First-principles data

Cs3NaCu2Cl6 (P-3m1) was studied in r²SCAN+rVV10, where its mh* (ab plane) equals 6.1 m_0. Ca2Ru2Si2C (C2/m) was studied in r2SCAN meta-GGA, where its stiffness coefficient c46 equals 2.0 GPa.